Simulation summary

Within r2SCAN, vanadium at the Ti position in LT-TiPtGe (sublattice concentration 1/8) is found to have a unit cell dimension a of 5.942 angstrom, an average distance from the impurity site to the 4 nearest atoms of 2.567 angstrom and a volume change per atom of -0.243 %.